First-principles data

Within r2SCAN+rVV10, monolayer MoS2, after replacing 1.4 S per nm² by F (1.40 nm² cell) (remark: from a provisional projection) is found to have a mean ICOHP of the intact back bonds to S before the modification (surface Mo bonded to 1 F of the added atoms) of -3.46 eV and a mean ICOHP of the intact back bonds to S after the modification (surface Mo bonded to 1 F of the added atoms) of -3.58 eV.